DFT results

SrAuSi (I-4m2)
functional: DFT-PBEsol
lowest optical phonon frequency at Γ (imaginary shown as negative): 64.18 cm-1
basal-plane ρ_e-ph at 300 K: 82.98 micro-ohm cm
c-axis ρ_e-ph at 300 K: 71.55 micro-ohm cm
electron-phonon mass enhancement parameter λ: 0.598
electron mean free path at 300 K: 3.301 nm

Al₂AsIn₄Sb₅ (P3m1), -1% (0001) biaxial strain
functional: DFT-r2SCAN
lowest optical phonon frequency at Γ (imaginary shown as negative): 25.42 cm-1

AuRhS₂ (R-3m)
functional: DFT-r2SCAN
E_form: -0.51 eV per atom

rock-salt MgSe (Fm-3m), -1% biaxial strain in the (001) plane
functional: PBEsol on HSE06 bands + spin-orbit coupling
direction-averaged μ_e at 300 K: 145.5 cm2/V·s
mean μ_e in the strained plane at 300 K: 139.5 cm2/V·s
μ_e,⊥(300 K) along the strain-plane normal: 157.4 cm2/V·s
directionally averaged hole mobility at 300 K: 28.03 cm2/V·s
300 K average hole mobility in the plane of the applied strain: 25.11 cm2/V·s
out-of-plane hole mobility at 300 K (normal to the strain plane): 33.88 cm2/V·s